First-principles data

When the reaction Y* + 3 F* + Hacac(g) → YF2(acac)(g) + HF(g) at the added Y atom (originally bonded to 6 F) on YF3(010) with one added YF3 unit (1.66 nm² cell) is calculated with rev-vdW-DF2//r2SCAN+rVV10 (remark: r2SCAN+rVV10 missed its lab check on which materials etch), the overall energy of reaction per atom etched is 2.25 eV.

We ran rev-vdW-DF2//r2SCAN+rVV10 on the reaction Zr* + 4 F* + 4 HNMe2(g) → Zr(NMe2)4(g) + 4 HF(g) at the added Zr atom (originally bonded to 6 F) on (100) surface of β-ZrF4 with one ZrF4 unit added (1.54 nm² cell) (remark: r2SCAN+rVV10 missed its lab check on which materials etch) and found that its overall energy of reaction per atom etched is 6.04 eV.